Relaxed structures from a DFT study of these cases:
- C on Si's site with added H near the interface of nitrided SiO2 on 4H-SiC(11-20)
- C on Si's site near the interface of nitrided SiO2 on 4H-SiC(11-20)

They can include metastable forms and reference structures, such as a clean host or a free molecule. Learned potentials proposed many of the starting structures, and made any amorphous part.

A periodic cell (C69H5N12O60Si106, net moment 1 μB), relaxed in r2SCAN:
252
Lattice="10.6618 0 0 0 10.0772 0 0.2082 1.0451 27.3764" pbc="T T T"
Si 2.626 0.171 0.6
C 2.715 2.131 0.561
Si 0.939 2.881 0.638
Si 8.01 0.403 0.726
Si 9.942 5.387 0.687
Si 6.187 7.819 0.709
C 6.295 9.692 0.699
Si 6.259 2.854 0.783
Si 4.578 5.287 0.778
Si 0.929 7.841 0.774
N 7.845 2.152 0.91
N 0.866 4.643 0.856
N 6.203 4.606 0.896
N 4.613 7.039 0.906
N 10.003 7.137 0.904
N 0.997 9.604 0.853
C 0.032 2.127 2.135
C 8.924 4.668 2.127
C 7.194 7.171 2.148
C 3.609 9.659 2.128
Si 0.066 0.237 2.173
Si 5.366 0.264 2.197
C 5.337 2.147 2.244
Si 3.572 2.744 2.202
Si 8.903 2.777 2.178
C 3.572 4.641 2.22
Si 1.809 5.272 2.207
Si 7.154 5.284 2.197
C 1.863 7.153 2.226
Si 3.634 7.752 2.209
Si 8.969 7.799 2.184
C 8.953 9.7 2.158
Si 2.708 0.216 3.712
Si 8.058 0.247 3.735
C 2.683 2.116 3.726
Si 0.908 2.75 3.725
Si 9.81 5.282 3.732
Si 6.285 7.797 3.726
C 0.927 9.684 3.744
C 6.274 9.69 3.725
C 8.054 2.15 3.752
Si 6.261 2.766 3.762
C 0.923 4.643 3.752
C 6.274 4.659 3.757
Si 4.482 5.272 3.762
C 4.503 7.173 3.767
C 9.817 7.183 3.757
Si 0.943 7.792 3.762
Si 0.048 0.236 5.288
Si 5.381 0.237 5.268
C 0.04 2.13 5.279
C 5.37 2.131 5.285
Si 3.588 2.747 5.275
Si 8.928 2.76 5.292
C 3.591 4.637 5.29
C 8.928 4.65 5.28
Si 1.813 5.269 5.291
Si 7.152 5.28 5.287
C 1.822 7.167 5.301
C 7.158 7.174 5.265
Si 3.601 7.793 5.292
Si 8.932 7.798 5.294
C 3.6 9.682 5.265
C 8.932 9.686 5.279
C 2.705 2.127 6.82
C 8.04 2.136 6.832
Si 0.93 2.751 6.822
Si 6.26 2.757 6.82
C 0.93 4.64 6.83
C 6.263 4.645 6.821
Si 4.483 5.27 6.825
Si 9.819 5.278 6.827
C 4.478 7.168 6.831
C 9.812 7.172 6.84
Si 0.925 7.791 6.839
Si 6.259 7.795 6.795
C 0.932 9.68 6.834
C 6.263 9.684 6.805
Si 2.707 10.311 6.815
Si 8.043 10.316 6.819
C 5.371 2.131 8.347
C 7.143 7.168 8.317
Si 5.369 10.318 8.338
C 10.709 2.125 8.367
Si 3.595 2.748 8.364
Si 8.934 2.76 8.37
C 3.595 4.636 8.359
C 8.936 4.651 8.374
Si 1.817 5.268 8.368
Si 7.155 5.275 8.352
C 1.794 7.164 8.384
Si 3.567 7.789 8.362
Si 8.92 7.794 8.38
C 3.592 9.679 8.357
C 8.931 9.683 8.362
Si 10.711 10.307 8.383
Si 6.205 7.798 9.809
C 2.712 2.118 9.917
C 8.045 2.147 9.91
Si 0.933 2.738 9.914
Si 6.263 2.751 9.882
C 0.939 4.633 9.908
C 6.271 4.633 9.883
Si 4.492 5.265 9.889
Si 9.826 5.279 9.925
C 4.441 7.162 9.891
Si 0.922 7.783 9.949
C 0.941 9.668 9.94
C 6.262 9.686 9.858
Si 2.717 10.296 9.916
Si 8.046 10.33 9.891
C 9.8 7.173 9.96
C 7.047 7.165 11.278
C 5.388 2.118 11.412
C 3.636 4.636 11.433
Si 1.846 5.24 11.441
Si 7.15 5.275 11.414
Si 8.762 7.839 11.421
C 8.929 9.706 11.428
Si 5.397 10.299 11.404
C 10.719 2.104 11.457
Si 3.607 2.738 11.456
Si 8.936 2.747 11.469
C 8.958 4.668 11.484
C 1.794 7.148 11.502
Si 3.608 7.769 11.473
C 3.61 9.661 11.46
Si 10.718 10.275 11.494
Si 6.331 7.769 12.876
C 6.314 9.66 12.937
C 2.711 2.092 13.046
C 8.031 2.12 13.005
Si 0.944 2.683 13.015
Si 6.276 2.734 12.957
C 1.016 4.558 12.976
C 6.298 4.608 12.992
Si 4.533 5.246 12.989
C 4.59 7.132 13.026
Si 2.725 10.29 13.018
Si 8.076 10.314 12.995
Si 9.927 5.148 13.051
C 0.958 9.637 13.12
C 8.818 7.353 13.23
Si 1.052 7.745 13.164
C 10.084 6.954 13.793
N 7.584 7.003 13.895
N 10.648 2.015 14.337
N 5.283 2.086 14.259
N 3.584 4.556 14.307
N 2.139 7.018 14.331
Si 1.986 5.274 14.425
Si 7.348 5.318 14.392
N 9.005 9.905 14.408
Si 5.382 10.401 14.368
Si 9.01 2.651 14.539
Si 3.704 2.811 14.471
Si 3.685 7.772 14.522
C 3.683 9.639 14.489
C 9.039 4.515 14.574
Si 10.649 10.361 14.597
H 8.642 9.194 15.03
O 10.079 6.919 15.25
H 3.182 9.993 15.401
O 6.363 10.002 15.583
O 1.052 4.895 15.725
H 8.427 2.165 15.805
O 6.507 5.159 15.757
Si 10.134 5.372 15.829
O 4.338 7.329 15.943
O 3.216 2.481 16.008
O 0.485 9.88 16.102
O 4.231 4.677 17.082
Si 5.804 5.084 17.192
Si 6.454 9.99 17.168
Si 3.41 3.32 17.401
O 9.633 5.267 17.361
Si 4.704 7.595 17.494
O 7.859 9.345 17.575
O 6.472 1.403 17.729
O 5.22 9.109 17.709
Si 0.583 9.991 17.727
O 5.873 6.543 17.875
O 0.431 1.47 18.104
O 1.986 3.587 18.084
O 6.522 3.978 18.117
O 2.008 9.473 18.287
O 4.308 2.53 18.505
O 3.446 7.354 18.477
O 10.142 9.161 18.597
Si 5.921 2.58 18.658
Si 9.937 5.107 18.943
Si 0.98 2.697 18.982
Si 8.584 9.306 19.016
O 10.346 3.595 19.334
O 0.511 6.083 19.338
Si 2.783 8.535 19.36
O 7.923 8.063 19.805
O 8.669 5.544 19.862
O 8.318 10.618 19.937
O 3.987 9.339 20.068
O 6.406 2.386 20.171
O 1.793 2.195 20.282
O 1.827 7.952 20.534
Si 0.705 6.823 20.769
Si 8.468 6.891 20.761
Si 7.258 1.249 20.946
O 9.933 7.426 21.239
O 6.173 10.216 21.444
Si 4.592 9.833 21.474
Si 2.35 1.859 21.745
O 3.761 1.091 21.818
O 1.074 5.748 21.929
O 7.492 6.634 22.013
O 8.099 1.995 22.115
O 1.196 0.972 22.469
O 4.332 8.647 22.542
O 2.631 3.191 22.628
O 9.706 4.152 22.648
O 7.023 4.239 22.936
Si 8.353 3.307 23.04
Si 0.204 5.187 23.181
Si 6.856 5.82 23.277
O 5.319 6.338 23.527
Si 4.957 7.913 23.834
O 10.197 6.399 23.987
O 6.415 8.552 24.05
Si 1.029 10.847 24.065
Si 2.314 3.402 24.201
O 1.211 4.563 24.272
O 10.138 10.732 24.429
O 1.909 9.588 24.526
O 8.606 2.81 24.569
O 7.701 6.012 24.656
O 1.649 2.065 24.818
O 7.565 10.546 25.017
O 3.609 3.743 25.086
Si 9.105 6.683 25.122
O 4.018 8.235 25.128
O 8.898 8.284 25.07
Si 8.905 1.351 25.193
Si 7.44 8.957 25.203
Si 2.853 9.174 25.771
Si 4.04 3.993 26.62
O 9.529 6.128 26.583
O 6.895 8.409 26.616
O 3.391 10.495 26.614
O 9.174 1.327 26.781
O 5.592 3.474 26.83
H 0.402 3.616 26.781
O 4.105 5.622 26.844
O 1.891 8.369 26.798
H 5.965 11.084 27.185

A periodic cell (C69H5N12O60Si106, charge +2, net moment 1 μB), relaxed in r2SCAN:
252
Lattice="10.6618 0 0 0 10.0772 0 0.2082 1.0451 27.3764" pbc="T T T"
Si 2.628 0.18 0.583
C 2.715 2.139 0.558
Si 0.938 2.886 0.624
Si 8.012 0.409 0.715
Si 9.938 5.396 0.666
Si 6.191 7.825 0.698
C 6.295 9.699 0.699
Si 6.258 2.863 0.769
Si 4.578 5.297 0.766
Si 0.927 7.848 0.761
N 7.842 2.159 0.911
N 0.863 4.648 0.855
N 6.2 4.614 0.898
N 4.618 7.047 0.912
N 10.004 7.144 0.904
N 1.001 9.611 0.861
C 0.033 2.134 2.134
C 8.928 4.675 2.123
C 3.609 9.666 2.131
Si 0.067 0.247 2.167
Si 5.369 0.273 2.191
C 5.339 2.155 2.243
Si 3.568 2.752 2.19
Si 8.899 2.786 2.168
C 3.575 4.649 2.219
Si 1.807 5.281 2.195
Si 7.154 5.295 2.188
C 1.865 7.16 2.224
C 7.196 7.18 2.153
Si 3.637 7.762 2.2
Si 8.973 7.808 2.175
C 8.953 9.708 2.16
Si 2.714 0.225 3.707
Si 8.063 0.256 3.73
C 2.688 2.123 3.727
Si 0.904 2.758 3.716
Si 9.808 5.291 3.718
Si 6.292 7.806 3.725
C 0.931 9.69 3.748
C 6.276 9.697 3.73
C 8.056 2.157 3.751
Si 6.256 2.775 3.757
C 0.928 4.649 3.751
C 6.279 4.667 3.759
Si 4.48 5.281 3.756
C 4.508 7.18 3.771
C 9.822 7.188 3.754
Si 0.951 7.8 3.753
Si 0.056 0.244 5.286
Si 5.389 0.245 5.272
C 0.044 2.137 5.279
C 5.374 2.139 5.29
Si 3.585 2.756 5.273
Si 8.925 2.768 5.286
C 3.599 4.645 5.293
C 8.935 4.656 5.275
Si 1.813 5.278 5.285
Si 7.151 5.29 5.287
C 1.832 7.174 5.298
C 7.166 7.182 5.278
Si 3.613 7.802 5.292
Si 8.944 7.807 5.287
C 3.605 9.69 5.271
C 8.936 9.693 5.284
C 2.71 2.136 6.825
C 8.043 2.14 6.83
Si 0.929 2.761 6.82
Si 6.259 2.765 6.823
C 0.936 4.649 6.83
C 6.269 4.653 6.83
Si 4.484 5.281 6.829
Si 9.819 5.285 6.817
C 4.495 7.176 6.839
C 9.827 7.177 6.834
Si 0.944 7.801 6.832
Si 6.274 7.804 6.814
C 0.939 9.688 6.838
C 6.269 9.691 6.819
Si 2.717 10.32 6.821
Si 8.05 10.324 6.824
C 5.374 2.138 8.357
C 10.71 2.136 8.366
Si 3.595 2.761 8.369
Si 8.93 2.761 8.366
C 3.601 4.65 8.368
C 8.934 4.65 8.361
Si 1.822 5.281 8.365
Si 7.154 5.284 8.362
C 1.829 7.175 8.373
C 7.16 7.176 8.352
Si 3.604 7.803 8.376
Si 8.94 7.801 8.367
C 3.603 9.691 8.37
C 8.939 9.687 8.37
Si 5.381 10.323 8.356
Si 10.717 10.32 8.383
C 2.709 2.136 9.921
C 8.039 2.133 9.905
Si 0.93 2.755 9.909
Si 6.259 2.759 9.891
C 0.937 4.646 9.904
C 6.266 4.648 9.9
Si 4.489 5.281 9.904
Si 9.824 5.279 9.895
C 4.49 7.178 9.923
C 9.837 7.173 9.914
Si 0.952 7.802 9.915
Si 6.267 7.804 9.879
C 0.944 9.688 9.938
C 6.271 9.689 9.89
Si 2.72 10.317 9.923
Si 8.051 10.318 9.907
C 5.376 2.141 11.423
Si 8.916 2.743 11.448
C 8.918 4.639 11.431
C 3.616 4.662 11.446
Si 1.83 5.275 11.434
Si 7.142 5.278 11.432
C 7.169 7.174 11.393
Si 8.932 7.804 11.424
Si 5.392 10.316 11.426
C 10.704 2.132 11.451
Si 3.59 2.764 11.464
C 1.815 7.181 11.466
Si 3.625 7.8 11.482
C 3.604 9.692 11.476
C 8.944 9.688 11.461
Si 10.72 10.311 11.491
Si 9.836 5.191 12.946
C 2.675 2.143 13.047
C 8.008 2.143 12.997
Si 0.908 2.729 13.016
Si 6.245 2.762 12.972
C 0.939 4.636 12.977
C 6.259 4.652 13.016
Si 4.48 5.288 13.012
C 9.783 7.168 13.035
Si 6.374 7.795 12.952
C 6.307 9.683 12.969
Si 2.702 10.334 13.027
Si 8.06 10.339 12.993
C 4.594 7.169 13.054
Si 0.971 7.794 13.052
C 0.93 9.677 13.106
N 7.542 7.039 14.178
C 8.913 7.215 14.215
N 10.628 2.043 14.34
N 5.237 2.133 14.261
N 3.492 4.619 14.321
N 2.025 7.103 14.273
Si 1.893 5.367 14.423
N 8.999 9.822 14.377
Si 5.354 10.448 14.393
Si 8.998 2.686 14.514
Si 3.651 2.864 14.49
C 8.99 4.562 14.525
Si 7.245 5.265 14.482
Si 3.609 7.823 14.512
C 3.652 9.687 14.501
Si 10.634 10.374 14.599
H 8.467 9.678 15.229
O 9.485 6.992 15.393
H 3.15 10.04 15.413
O 6.361 10.082 15.597
O 0.899 5.151 15.722
H 8.404 2.199 15.776
O 6.445 4.952 15.826
Si 9.955 5.405 15.866
O 4.218 7.315 15.921
O 3.159 2.513 16.012
O 0.438 9.89 16.1
O 4.145 4.683 17.128
Si 6.376 10.02 17.197
Si 5.723 5.051 17.264
Si 3.324 3.324 17.436
O 9.493 5.194 17.38
Si 4.628 7.591 17.464
O 5.126 9.117 17.642
O 7.783 9.372 17.589
Si 0.534 9.982 17.744
O 6.367 1.428 17.765
O 5.834 6.564 17.799
O 0.369 1.457 18.113
O 1.874 3.589 18.058
O 6.404 3.994 18.258
O 1.96 9.455 18.285
O 4.199 2.523 18.545
O 3.391 7.33 18.458
O 10.075 9.143 18.574
Si 5.81 2.569 18.742
Si 0.905 2.688 18.998
Si 9.839 5.074 18.975
Si 8.524 9.3 19.028
O 0.413 6.068 19.309
O 10.261 3.566 19.356
Si 2.736 8.508 19.36
O 7.864 8.045 19.794
O 8.581 5.522 19.888
O 8.263 10.609 19.949
O 3.96 9.281 20.064
O 6.301 2.332 20.239
O 1.752 2.202 20.276
O 1.766 7.921 20.511
Si 0.638 6.799 20.748
Si 8.404 6.885 20.774
Si 7.202 1.208 20.985
O 9.876 7.414 21.23
Si 4.552 9.788 21.477
O 6.139 10.149 21.464
Si 2.329 1.849 21.732
O 3.728 1.059 21.779
O 1.016 5.711 21.889
O 7.439 6.636 22.033
O 8.048 1.962 22.141
O 1.173 0.971 22.463
O 2.636 3.174 22.616
O 9.672 4.117 22.64
O 4.28 8.618 22.557
O 6.991 4.225 22.945
Si 8.316 3.286 23.047
Si 10.832 5.155 23.159
Si 6.82 5.802 23.293
O 5.287 6.318 23.557
Si 4.932 7.895 23.842
O 10.169 6.369 23.969
O 6.387 8.545 24.054
Si 1.018 10.846 24.059
Si 2.305 3.395 24.181
O 1.193 4.547 24.245
O 10.13 10.725 24.435
O 1.9 9.587 24.523
O 8.582 2.802 24.581
O 7.673 5.996 24.669
O 1.648 2.059 24.815
O 7.555 10.535 25.034
O 3.593 3.751 25.079
Si 9.085 6.667 25.103
O 4.01 8.226 25.149
O 8.884 8.269 25.052
Si 8.894 1.343 25.189
Si 7.429 8.944 25.19
Si 2.846 9.175 25.759
Si 4.036 4.002 26.601
O 9.522 6.13 26.577
O 6.903 8.402 26.621
O 3.387 10.494 26.616
O 9.178 1.327 26.784
O 5.586 3.481 26.827
H 0.394 3.617 26.775
O 4.099 5.629 26.844
O 1.888 8.372 26.799
H 5.971 11.087 27.179

A periodic cell (C69H5N12O60Si106, charge +1), relaxed in r2SCAN:
252
Lattice="10.6618 0 0 0 10.0772 0 0.2082 1.0451 27.3764" pbc="T T T"
Si 2.633 0.175 0.594
C 2.724 2.134 0.559
Si 0.949 2.883 0.631
Si 8.019 0.403 0.724
Si 9.95 5.39 0.679
Si 6.199 7.819 0.707
C 6.305 9.692 0.701
Si 6.269 2.855 0.779
Si 4.59 5.289 0.773
Si 0.932 7.846 0.768
N 7.855 2.153 0.91
N 0.874 4.646 0.85
N 6.213 4.607 0.897
N 4.626 7.04 0.905
N 10.008 7.139 0.903
N 1.004 9.608 0.852
C 0.042 2.129 2.132
C 8.935 4.669 2.125
C 3.619 9.661 2.125
Si 0.075 0.241 2.168
Si 5.377 0.265 2.196
C 5.349 2.148 2.245
Si 3.584 2.746 2.197
Si 8.913 2.779 2.173
C 3.583 4.643 2.217
Si 1.82 5.274 2.197
Si 7.165 5.286 2.195
C 1.874 7.155 2.217
C 7.204 7.173 2.153
Si 3.646 7.755 2.202
Si 8.978 7.801 2.18
C 8.963 9.702 2.158
Si 2.721 0.218 3.704
Si 8.07 0.248 3.73
C 2.696 2.118 3.726
Si 0.92 2.752 3.717
C 0.935 4.644 3.747
Si 9.822 5.282 3.723
Si 0.957 7.794 3.749
Si 6.298 7.798 3.729
C 0.94 9.686 3.74
C 6.287 9.69 3.729
C 8.065 2.151 3.752
Si 6.273 2.767 3.759
C 6.285 4.66 3.76
Si 4.495 5.274 3.756
C 4.517 7.175 3.764
C 9.83 7.183 3.753
Si 0.062 0.238 5.277
Si 5.396 0.237 5.267
C 0.052 2.131 5.276
C 5.383 2.132 5.29
Si 3.602 2.749 5.269
Si 8.941 2.76 5.286
C 3.604 4.638 5.288
C 8.94 4.649 5.276
Si 1.827 5.271 5.278
Si 7.165 5.281 5.286
C 1.841 7.168 5.287
C 7.175 7.175 5.28
Si 3.62 7.795 5.283
Si 8.949 7.799 5.284
C 3.616 9.684 5.263
C 8.947 9.687 5.279
C 2.719 2.129 6.821
C 8.051 2.134 6.834
Si 0.943 2.753 6.811
Si 6.273 2.757 6.82
C 0.942 4.641 6.823
C 6.275 4.646 6.829
Si 4.497 5.272 6.818
Si 9.831 5.276 6.813
C 4.504 7.169 6.826
C 9.835 7.171 6.83
Si 0.95 7.794 6.814
Si 6.28 7.795 6.811
C 0.95 9.682 6.826
C 6.281 9.683 6.814
Si 2.726 10.313 6.806
Si 8.057 10.316 6.812
Si 5.393 10.313 8.344
C 5.386 2.13 8.36
C 10.717 2.128 8.361
Si 3.609 2.753 8.357
Si 8.941 2.754 8.366
C 3.607 4.642 8.36
C 8.939 4.642 8.363
Si 1.831 5.271 8.35
Si 7.164 5.274 8.357
C 1.837 7.167 8.352
C 7.169 7.168 8.357
Si 3.615 7.794 8.352
Si 8.943 7.792 8.356
C 3.615 9.683 8.356
C 8.949 9.682 8.36
Si 0.063 10.314 8.361
C 2.718 2.128 9.913
C 8.052 2.135 9.924
Si 0.939 2.747 9.895
Si 6.27 2.754 9.89
C 0.937 4.635 9.895
C 6.274 4.643 9.902
Si 4.497 5.272 9.887
Si 9.824 5.264 9.896
C 4.506 7.169 9.897
C 9.834 7.161 9.909
Si 0.947 7.791 9.873
Si 6.285 7.789 9.887
C 0.956 9.679 9.919
C 6.29 9.677 9.883
Si 2.735 10.312 9.897
Si 8.061 10.319 9.886
C 5.393 2.127 11.428
C 10.716 2.123 11.447
Si 3.601 2.755 11.449
C 3.614 4.645 11.427
Si 1.829 5.252 11.417
Si 7.149 5.266 11.438
C 1.828 7.162 11.397
C 7.178 7.164 11.444
Si 3.619 7.792 11.423
Si 8.945 7.814 11.415
C 3.626 9.689 11.448
C 8.96 9.686 11.426
Si 5.416 10.307 11.409
Si 8.933 2.729 11.477
C 8.928 4.642 11.461
Si 10.74 10.309 11.463
Si 1.056 7.815 12.948
C 2.679 2.146 13.042
Si 0.901 2.712 13.01
Si 6.259 2.732 12.983
C 0.921 4.631 12.981
C 6.26 4.62 13.007
Si 4.472 5.275 12.98
Si 9.83 5.287 12.973
C 4.512 7.16 12.967
C 9.849 7.243 13.021
Si 6.268 7.771 12.967
C 6.316 9.661 12.965
Si 8.109 10.213 12.995
Si 2.749 10.342 12.996
C 8.047 2.074 13.084
C 0.997 9.683 13.072
N 2.017 7.118 14.224
N 10.59 1.975 14.342
N 5.234 2.125 14.267
N 3.49 4.624 14.311
N 7.064 7.033 14.336
C 9.472 7.959 14.251
N 9.181 9.333 14.281
Si 1.892 5.381 14.396
Si 5.38 10.445 14.385
Si 3.653 2.867 14.477
C 8.981 4.697 14.546
Si 7.178 5.305 14.48
Si 3.602 7.818 14.454
C 3.68 9.681 14.48
Si 9.014 2.759 14.569
Si 10.705 10.309 14.596
H 7.13 7.574 15.191
O 9.706 7.352 15.408
H 3.168 10.03 15.388
O 6.422 10.107 15.575
O 0.887 5.251 15.706
O 6.487 4.787 15.844
Si 9.966 5.644 15.809
H 8.453 2.291 15.855
O 4.189 7.288 15.865
O 3.151 2.516 16
O 0.511 9.888 16.11
O 4.151 4.681 17.12
Si 5.735 5.021 17.242
Si 6.388 10.031 17.172
O 9.476 5.496 17.331
Si 3.321 3.328 17.418
Si 4.63 7.58 17.392
O 5.122 9.11 17.554
O 7.766 9.367 17.62
O 5.859 6.565 17.696
O 6.344 1.429 17.772
Si 0.563 9.989 17.759
O 1.873 3.622 18.028
O 0.396 1.467 18.105
O 6.374 4.008 18.311
O 1.978 9.459 18.327
O 3.406 7.317 18.406
O 4.174 2.52 18.541
O 10.079 9.175 18.58
Si 5.785 2.569 18.753
Si 9.833 5.184 18.899
Si 0.869 2.748 18.952
Si 8.529 9.336 19.042
O 10.195 3.634 19.159
O 0.451 6.089 19.31
Si 2.782 8.478 19.35
O 7.882 8.1 19.846
O 8.6 5.589 19.866
O 8.265 10.656 19.949
O 4.046 9.202 20.038
O 1.646 2.327 20.297
O 6.27 2.333 20.251
O 1.83 7.895 20.52
Si 0.674 6.801 20.756
Si 8.437 6.923 20.793
Si 7.195 1.23 20.993
O 9.92 7.439 21.233
Si 4.554 9.796 21.451
O 6.138 10.171 21.481
O 3.681 1.061 21.624
Si 2.3 1.88 21.701
O 1.027 5.704 21.893
O 7.481 6.653 22.05
O 8.042 1.985 22.144
O 1.176 0.981 22.454
O 2.675 3.16 22.622
O 9.68 4.118 22.636
O 4.269 8.671 22.574
O 6.999 4.248 22.947
Si 8.318 3.302 23.057
Si 0.178 5.153 23.166
Si 6.831 5.826 23.3
O 5.293 6.348 23.529
Si 4.932 7.922 23.843
O 10.169 6.362 23.972
O 6.391 8.559 24.055
Si 1.024 10.851 24.054
Si 2.328 3.392 24.187
O 1.211 4.542 24.236
O 10.133 10.744 24.42
O 1.904 9.591 24.513
O 8.584 2.813 24.585
O 7.673 6.009 24.68
O 1.658 2.06 24.808
O 8.892 8.275 25.04
O 7.565 10.542 25.018
O 3.612 3.748 25.083
Si 9.091 6.673 25.117
O 4.007 8.231 25.146
Si 8.9 1.351 25.195
Si 7.436 8.952 25.195
Si 2.842 9.18 25.764
Si 4.048 3.995 26.614
O 9.533 6.133 26.579
O 6.915 8.406 26.62
O 3.387 10.498 26.61
O 9.182 1.322 26.782
O 5.599 3.475 26.829
H 0.41 3.616 26.776
O 4.115 5.623 26.842
O 1.88 8.374 26.789
H 5.974 11.084 27.186
